Calculated properties

* AgPd₂Hf (space group P4/mmm, No. 123), (110) facet, d_slab = 7.2 Å: r²SCAN surface energy γ 1.47 J/m2
* Cu₆Ni₃Co (space group C2, No. 5): HSE (remark: doubtful: it includes the strain energy of another functional's geometry) mixing enthalpy with respect to Immm Co₂Cu₃ and Immm Ni₂Cu₃ -10.80 meV/atom
* Be2Y2SiO7 (space group P-421m), (100) surface, 3.6 Å film: HISS IP 7.75 eV
* Ga₃Mn₂ (space group P4/m, No. 83), substitutional Zn impurity at the Ga site (Zn_{Ga}) (next to 8 Ga and 4 Mn), 1/18 substitution: PET-OMat-S (machine-learned potential) energy of substitution -0.09 eV
* ZnRh₃Cr₂ (space group P4/mmm, No. 123): PBEsol+DMFT maximum long-time d-shell magnetic moment in the paramagnetic phase 2.816 Bohr magnetons, highest instantaneous on-site magnetic moment of the d electrons 3.244 Bohr magnetons
* CuClI (space group P-1, No. 2), (010) facet, d_slab = 11.7 Å: GGA-PBEsol N(E) within ~0.2 eV of E_F 1.172 states/eV per atom
* Hg₅Mn₂ (space group P4/mbm, No. 127), (100) facet, d_slab = 9.7 Å: HSEsol (remark: doubtful: it includes the strain energy of another functional's geometry) surface energy γ 0.65 J/m2
* ordered PtSe₀.₁₂₅S₀.₈₇₅ (space group P1, No. 1): PET-OMat-S (machine-learned potential) incompressibility 138 GPa
* ordered Ga₀.₂₅Al₀.₇₅As (space group Cm, No. 8), substitutional B impurity at the Ga site (B_{Ga}) (site 1 of 2), 1/4 substitution: r2SCAN0 theoretical largest energy gap near the Fermi level 2.652 eV, theoretical HOMO-LUMO energy gap ΔE_HL 2.652 eV; vs lab value: undoped Ga0.25Al0.75As (alloy, F-43m): band gap 2.0 eV (300 K, indirect, Schottky barrier photoresponse)
* Al₂TeSeS₃ (space group Cm, No. 8): PBE0 theoretical bandgap energy 2.39 eV
* Ta2WAl (space group P4/mmm), Ge substituting for Al, 1 in 8: rev-vdW-DF2 (remark: doubtful: it includes the strain energy of another functional's geometry) energy of substitution 0.15 eV
* MoTiN₂ (space group P-3m1, No. 164), (10-10) facet, d_slab = 7.4 Å: r²SCAN surface energy γ 2.18 J/m2
* IrRuMnGe (space group F-43m, No. 216), (110) facet, d_slab = 8.5 Å: GGA-PBEsol net magnetic moment μ 0.82 μ_B/atom
* SnZr₃ (space group Pm-3m, No. 221): r²SCAN a-axis length 4.468 Å
* Li2O (space group Pnma), (010) surface, 6.2 Å film: HSE E_vac − E_CBM 0.96 eV
* orthorhombic BeSiN₂ (space group Pna2₁, No. 33), (100) facet, d_slab = 10.0 Å: MACE-MPA-0 (machine-learned potential) surface energy γ 2.48 J/m2
* Sn₂GaY₆ (space group P-62m, No. 189), (10-10) facet, d_slab = 21.3 Å: GGA-PBEsol N(E) within ~0.2 eV of E_F 1.610 states/eV per atom
* Al₅Cu₄Rh (space group P4/m, No. 83), (110) facet, d_slab = 9.3 Å: vdW-DF WF 4.08 eV
* HgCd₇S₇Se (space group Cm, No. 8): HSE theoretical largest energy gap near the Fermi level 1.816 eV, theoretical HOMO-LUMO energy gap ΔE_HL 1.816 eV
* Sn₂Fe₄U (space group P4₂/mnm, No. 136), (100) facet, d_slab = 7.1 Å: r²SCAN (remark: doubtful) N(E) within ~0.2 eV of E_F 0.873 states/eV per atom, near-E_F spin polarization -42.92 %, largest local spin magnetic moment μ_spin 2.970 Bohr magnetons
* IrSiTe (space group P21/c), (100) surface, 17.3 Å film: r²SCAN E_vac − E_CBM 4.69 eV
* NiDySb₂ (space group P4/nmm, No. 129): r²SCAN N(E) within ~0.4 eV of E_F 1.278 states/eV per atom, near-E_F spin polarization -59.38 %, largest local spin magnetic moment μ_spin 4.644 Bohr magnetons
* Mo₂S₂SeTe (space group C2/m, No. 12), 2D sheet, 1 ML: rVV10 formation energy -0.58 eV/atom
* TaRuCu2 (space group I4/mmm), (100) surface, 7.3 Å film: HSE N(E) within ~0.2 eV of E_F 0.433 states/eV per atom
* Ru₆Nb₂TaTi₃ (space group P-3m1, No. 164): r2SCAN+SOC N(E) within ~0.4 eV of E_F 1.043 states/eV per atom
* Al₃Ga₅N₆As₂ (space group P3m1, No. 156), substitutional Ge impurity at the As site (Ge_{As}) (next to 4 Ga), 1/6 substitution: MS1 (remark: doubtful: it includes the strain energy of another functional's geometry) energy of substitution 0.13 eV
* CuRb₂Cl₂Br₂ (space group Cmce, No. 64), (110) facet, d_slab = 9.8 Å: GGA-PBEsol surface energy γ 0.16 J/m2
* AlInNSb (space group P3m1, No. 156), neutral missing N atom (v_{N}) (next to 1 Al), cell size N_atoms = 32: r²SCAN maximum host-atom displacement Δr_max 0.552 Å
* Cr₂FeS₄ (space group C2/m, No. 12), (001) facet, d_slab = 15.3 Å: r²SCAN N(E) within ~0.2 eV of E_F 0.313 states/eV per atom, near-E_F spin polarization 61.37 %, largest local spin magnetic moment μ_spin 3.235 Bohr magnetons
* NbTaTl₄Rb₂Se₈ (space group P-42m, No. 111): GGA-PBEsol threshold energy for strong absorption (10 per micrometer) 2.377 eV, 589 nm reflectivity 31.54 %, 589 nm refractive index 3.561, extinction coefficient at 589 nm 0.068, 193 nm refractive index 1.290, extinction coefficient at 193 nm 1.772
* Pb₃Cu₂MnSc₃ (space group Amm2, No. 38): r²SCAN N(E) within ~0.4 eV of E_F 0.446 states/eV per atom, near-E_F spin polarization -45.25 %, largest local spin magnetic moment μ_spin 3.808 Bohr magnetons
* BaGeP₂ (space group I-42d, No. 122), neutral missing P atom (v_{P}), 32-atom supercell, elemental reference states: HSE (remark: doubtful: it includes the strain energy of another functional's geometry) ΔE_f 1.56 eV